crystal & space group & method & permittivity at 633 nm (ε1) & permittivity at 633 nm (ε2) \\
\hline
ordered CaCu2Ge0.5Si1.5 & P-4m2, no. 115 & r²SCAN & -9.6 & 10 \\